According to hybrid DFT (HSE06), Zn₅SeTe₄ (No. 119) has a computed Eg of 2.04 eV.
At the evGW@r2SCAN level, Mo₂VReTe₈ (No. 44) (ε_biax = +2% in the (010) plane) shows a computed Eg of 0.67 eV.
At the DFT-PBEsol level, BaSbAs (No. 11) (-0.5% uniaxial strain parallel to [001]) shows a computed Eg of 0.00 eV.
At the DFT (r2SCAN) level, Rb2Na3Br5 (C2/m) (+1% uniaxial strain along [001], other dimensions held) shows a computed Eg of 4.65 eV.
According to HSE03, Hf₃Zr₂In₃ (No. 71) has a computed Eg of 0.00 eV.
At the DFT-PBEsol level, Ga₂AlNSb₂ (No. 156) shows a computed Eg of 0.00 eV.
At the DFT-PBEsol level, Hf2TiW3C2 (P3m1) (+1.5% biaxial strain in the (0001) plane) shows a computed Eg of 0.00 eV.
At the rev-vdW-DF2 level, cyclohexasulfur (sulfur) (at p = 0.5 GPa) shows a computed Eg of 1.76 eV. Experiment gives S (Fddd) at ambient pressure a band gap of 2.65 eV (direct).
According to hybrid DFT (HSE06), CdZn₂STe₂ (No. 21) has a computed Eg of 0.66 eV.
At the hybrid DFT (HSE06) level, CaIn₅O₈ (No. 216) shows a computed Eg of 0.00 eV.
At the SCAN+rVV10 level, RhPtAl₂ (No. 225) shows a computed Eg of 0.00 eV.
According to HISS, MnIr3 (I4/mmm) (spins parallel) has a computed Eg of 0.00 eV.
According to DFT (LDA), C₇H₆N₄Se (No. 2) has a computed Eg of 1.67 eV.
At the DFT (r2SCAN) level, LaSc₂O₄ (No. 63) shows a computed Eg of 0.00 eV.
At the DFT-PBEsol level, La₂Sb (No. 139) (ε_biax = +3.6% in the (001) plane) shows a computed Eg of 0.00 eV. Experiment gives unstrained La2Sb (I4/mmm) a band gap of 0 eV (a metal, no gap).
According to DFT (r2SCAN), Sc₄SnSbTe₂ (No. 10) (in the Sc₄SnAsTe₂ lattice) has a computed Eg of 0.00 eV.